r2SCAN meta-GGA run on tetragonal copper cadmium germanium selenide, hafnium replacing cadmium (Hf(Cd)), substitution level 1/4 (remark: doubtful: the moment doesn't fit the electron count, so bands are partly filled on this k-mesh) finished: calculated energy gap between occupied and unoccupied states = 0.000 eV